DFT results

[r2SCAN] monoclinic Cu2CdGeTeS3 [#8]: total magnetic moment per atom = 0.0 μ_B/atom
[PBEsol] monoclinic CsHf12C3N12 [#12]: volume = 15 Å^3/atom
[r2SCAN+rVV10] tetragonal La24MnPdCu22Bi32 [#82]: heat of formation = -0.8 eV per atom
[r2SCAN] orthorhombic MnAl [#51]: heat of formation = -0.3 eV per atom [experimental value: MnAl (phase not stated): formation enthalpy = -43.4 kJ/mol]
[r2SCAN+rVV10] cubic CuIn5Se4S4 [#216]: heat of formation = -0.7 eV per atom
[r2SCAN] tetragonal CaNi4Sn2 [#140]: volume = 16 Å^3/atom
[r2SCANh] AgIn8GaAl6O24 [P3m1]: maximum local moment m_max = 0.80 μ_B, Js = 0.00 T
[r2SCAN] triclinic SrGeO3 [#2]: elastic shear modulus = 32 GPa, tensile modulus = 86 GPa
[r2SCAN+U] trigonal Ra2NiPtO6 [#164]: elastic shear modulus = 21.5 GPa, tensile modulus = 59.5 GPa
[r2SCAN] hexagonal BaNi5Ga3 [#194]: calculated band gap = 0.0 eV
[r2SCAN] tetragonal CaGd3Y4N8 [#139]: heat of formation = -1.7 eV per atom
[the study of a defect (r2SCAN+rVV10, against HSE06's band edges)] tetragonal CsTl(SeH)2 [#87], As atom occupying a Se lattice site (AsSe): E_form (mid-gap Fermi level, growth conditions favoring the defect) = 1.39 eV
[r2SCAN] orthorhombic Y2Ir3Al9 [#63]: elastic shear modulus = 91 GPa, tensile modulus = 225 GPa
[HSE06, of the electrons alone, at long wavelengths] SrHfSiO5 [C2/c]: birefringence δ = 0.064, RI = 1.786
[r2SCAN+rVV10] tetragonal ordered K0.25Na0.75Ge3P3 [#83]: volume = 22 Å^3/atom
[r2SCAN] cubic K3ScF6 [#206], (110) surface: specific surface energy = 0.4 J/m²